Computed values

Compound  Symmetry  System  Theory  Remark  Result
Ni2Co3Fe5  C2/m, #12  -  MACE-MPA-0 (machine-learned potential)  -  cell volume per atom 11.7 Å³/atom
L12 TaRh3  Pm-3m  W substituting for Rh, 1 in 24  BLYP  -  density of states within about 0.4 eV of the Fermi energy 0.633 states/eV per atom
ordered In0.75Ga0.125Al0.125N  Cm, #8  neutral indium-site vacancy (V_In) (site 2 of 6), 32-atom cell  DFT-LDA  -  cell spin magnetic moment 2.991 Bohr magnetons; maximum local spin moment 0.768 Bohr magnetons
Sc4Y3N7  R-3m, #166  neutral yttrium-site vacancy (V_Y) (site 1 of 2), 42-atom cell  r²SCAN  doubtful: the moment doesn't fit the electron count, so bands are partly filled on this k-mesh  cell spin magnetic moment 1.875 Bohr magnetons; maximum local spin moment 0.377 Bohr magnetons